Calculated properties

1. Cu (copper) in Fm-3m, pair of C atoms occupying interstitial sites, supercell, N$_{sites}$ = 108: r2SCAN (remark: not checked against measurements; may not be converged with the k-mesh; only an order of magnitude, with no vibrational entropy) log10 of the equilibrium association constant K = [XY]/([X][Y]) in dilute solution at 100 °C (pair and free-solute concentrations per host atom) 2.4, log10 of the equilibrium association constant K = [XY]/([X][Y]) in dilute solution at 400 °C (pair and free-solute concentrations per host atom) 1.7